crystal & symmetry & system & functional & remark & formation energy [eV per atom] & expt. \\
\hline
NbSe₂ (niobium diselenide) & P6₃/mmc & isolated sheet, 1 layer & PET-OMat-S (machine-learned potential) & doubtful: it includes the strain energy of another functional's geometry & -0.8 & - \\
Hf₅WMo₂N₈ (hafnium tungsten molybdenum nitride) & Pm & - & rVV10 & doubtful: it includes the strain energy of another functional's geometry & -1.1 & - \\
Ag5CuSn2 & Pm & - & r2SCAN+D3(BJ) & doubtful: it includes the strain energy of another functional's geometry & 0.0 & - \\
C49 TiSi2 & Cmcm & - & GGA-PBEsol & - & -0.7 & TiSi2 (orthorhombic, Fddd): formation enthalpy -42.9 kcal/mol \\
RuCuAl2 & P4/mmm & - & GGA-PBEsol & doubtful: it includes the strain energy of another functional's geometry & -0.5 & - \\
Al2PSb & Cm & - & revPBE & doubtful: it includes the strain energy of another functional's geometry & -0.4 & - \\
In₄Ga₂Al₃Sb₃As₆ & Cm & - & PBE+D3(BJ) & doubtful: it includes the strain energy of another functional's geometry & -0.2 & - \\
wilkmanite (Ni3Se4) & C2/m & - & MACE-MPA-0 (machine-learned potential) & - & -0.3 & - \\